DFT results

Task: estimate the ωB97X-D3(BJ) result for gaseous Cr(CO)4(PH3) (name: tetracarbonyl(phosphine)chromium).
Answer: largest carbon–chromium–phosphorus bond angle 177 °